Task: estimate the PET-OMat-S (machine-learned potential) result for cubic Hf5SiN8 (F-43m).
Answer: B0 214 GPa

Task: estimate the LDA result for orthorhombic Mg3PAs (Pmm2).
Answer: B0 53 GPa

Q: What does EAM (force field) give for tetragonal Fe2CoPt5 (P4/mmm)?
A: The B0 is 250 GPa.

Task: estimate the MACE-MPA-0 (machine-learned potential) result for tetragonal FeMn2Ni3 (P4mm).
Answer: B0 134 GPa